Calculated properties

* surface step Al(CH3)2* + CuI* → Al(CH3)2I* + Cu* on the Al/Cu-terminated (001) surface of η2-CuAl, indexed with b < c < a: RPBE//rev-vdW-DF2 (remark: this method puts whole depositions too far uphill) ΔEr (each adsorbed species calculated separately) 0.27 eV